Computed values

BaO₇Te₂Zn [Ama2, orthorhombic], (001)-plane biaxial strain: -1%
functional: r2SCAN meta-GGA
strain-induced change in total energy: 1.842 meV per atom
average in-plane stress (tensile positive): -2.107 GPa

TiNi2 [Fd-3m], +1.6% uniaxial strain along [001], other dimensions held
functional: EAM (force field)
strain-induced change in total energy: 2.182 meV per atom
applied uniaxial stress (σ > 0 for tension): 3.263 GPa

C40 CrSi₂ [P6₂22, hexagonal], (0001)-plane biaxial strain: -1%
functional: DFT-LDA
strain-induced change in total energy: 3.502 meV per atom
average in-plane stress (tensile positive): -4.951 GPa

AgMgSn₂Sr [I-4m2, tetragonal], uniaxial strain ε = -3% along [001]
functional: HSE03
remark: doubtful
strain-induced change in total energy: 6.540 meV per atom